Calculated properties

amorphous Al2O3 surface with an OH density of 7.2 nm⁻², MoCl5 adsorbed on a full inhibitor layer of isopropanol (bound by iPrOH + OH* → C3H7O* + H2O; 3.6 per nm²), less one molecule per cell,, cell footprint 1.11 nm² by transition-state theory on optB88-vdW//r²SCAN+rVV10 (remark: not checked against measurements; one patch of a glass that a learned potential made; the slab has a lower form; with estimated vibrations) -> Arrhenius activation energy of molecular desorption at 400 °C 0.99 eV, log10 of the rate constant for non-dissociative desorption in s⁻¹ at 250 °C 9.7, log10 of the rate constant for non-dissociative desorption in s⁻¹ at 400 °C 11.8, log10 of the rate constant for non-dissociative desorption in s⁻¹ at 550 °C 13.2
gas-phase reaction Zn(C2H5)Cl → ZnHCl + C2H4 by ωB97M-V//PBE0-D3(BJ) (remark: this method missed its lab check on main-group barriers) -> activation enthalpy of an individual reaction step at 298 K 217.0 kJ mol⁻¹
Ru(0001) slab with H adatoms in threefold fcc sites at full monolayer coverage, surface Ru atom (bonded to 4 H and 9 Ru; 0.1 Å above the adsorbate-free surface's top heavy atom) beside reacted Cl2 (split into 2 × Cl (on Ru)), surface concentration Γ = 0.99 nm⁻² by r²SCAN ΔSCF on r²SCAN+rVV10 geometries (remark: other products may be lower) -> Ru 3d5/2 core-level binding energy (CLBE, Fermi-level reference, aligned to one measured peak) 279.96 eV, XPS chemical shift of Ru 3d5/2 from the substrate component -0.03 eV, Ru 3d5/2 BE shift from the substrate line (initial-state part only) -0.15 eV, final-state contribution to the Ru 3d5/2 core-level shift relative to the substrate peak 0.12 eV
monoclinic ZrO2 (P21/c) with uncompensated O vacancies on 1.56% of O sites, variable-cell relaxation to zero stress, Zr32O63 supercell by r²SCAN+rVV10 (remark: not checked against measurements) -> energy referenced to the polar Pca21 structure -28.4 meV per formula unit